DFT results

- MgSn<sub>2</sub>F<sub>6</sub> (P2<sub>1</sub>/c), n-type carriers: HSE06 + spin-orbit coupling maximum S²σ/τ at 300 K 8.7 ×10¹⁰ W/(m K² s), maximum S²σ/τ at 600 K 24 ×10¹⁰ W/(m K² s), maximum S²σ/τ at 900 K 36 ×10¹⁰ W/(m K² s)
- Ca<sub>3</sub>Sn<sub>2</sub>O<sub>7</sub> (Cmc2<sub>1</sub>), n-type carriers: r2SCAN + spin-orbit coupling maximum S²σ/τ at 300 K 2.8 ×10¹⁰ W/(m K² s), maximum S²σ/τ at 600 K 7.6 ×10¹⁰ W/(m K² s), maximum S²σ/τ at 900 K 13 ×10¹⁰ W/(m K² s)
- Ca2Ti2SnO8 (C2/m), holes: HSE06 + spin-orbit coupling maximum S²σ/τ at 300 K 18 ×10¹⁰ W/(m K² s), maximum S²σ/τ at 600 K 30 ×10¹⁰ W/(m K² s), maximum S²σ/τ at 900 K 33 ×10¹⁰ W/(m K² s)
- Cu<sub>2</sub>SiSe<sub>3</sub> (Cc), n-type carriers: r2SCAN + spin-orbit coupling (remark: The undoped crystal's own electrons and holes change the coefficient by 10 μV/K or more up to 10¹⁸ per cm³ at 900 K, and the second set's often at heavier doping and lower temperature too. Those values hang on the gap, and on giving electrons and holes the same relaxation time. r2SCAN usually makes a gap too narrow. HSE06 gives these bands a gap of 1.37 eV) maximum S²σ/τ at 300 K 7.1 ×10¹⁰ W/(m K² s), maximum S²σ/τ at 600 K 18 ×10¹⁰ W/(m K² s), maximum S²σ/τ at 900 K 26 ×10¹⁰ W/(m K² s)
- BiMgO2F (P4mm), electrons: HSE06 + spin-orbit coupling maximum S²σ/τ at 300 K 2.6 ×10¹⁰ W/(m K² s), maximum S²σ/τ at 600 K 7.2 ×10¹⁰ W/(m K² s), maximum S²σ/τ at 900 K 13 ×10¹⁰ W/(m K² s)
- SrIr<sub>2</sub>P<sub>2</sub> (P3<sub>2</sub>21), hole-type charge carriers: HSE06 + spin-orbit coupling maximum S²σ/τ at 300 K 15 ×10¹⁰ W/(m K² s), maximum S²σ/τ at 600 K 29 ×10¹⁰ W/(m K² s), maximum S²σ/τ at 900 K 39 ×10¹⁰ W/(m K² s)
- YScO<sub>2</sub>Te (P2<sub>1</sub>/m), hole-type charge carriers: HSE06 + spin-orbit coupling maximum S²σ/τ at 300 K 9.2 ×10¹⁰ W/(m K² s), maximum S²σ/τ at 600 K 23 ×10¹⁰ W/(m K² s), maximum S²σ/τ at 900 K 33 ×10¹⁰ W/(m K² s)
- MgB<sub>9</sub>N (R-3m), n-type carriers: r2SCAN + spin-orbit coupling max. power factor/τ (Seebeck magnitude ≥ 100 μV/K, T = 600 K) 29 ×10¹⁰ W/(m K² s)